With PBE0-D3(BJ) on r2SCAN+rVV10 geometries, we obtain for amorphous Y2Si2O7 (over 5 cells of 110 atoms) (remark: a learned potential made the glass) a calculated median gap at Γ with tail states of 6.71 eV.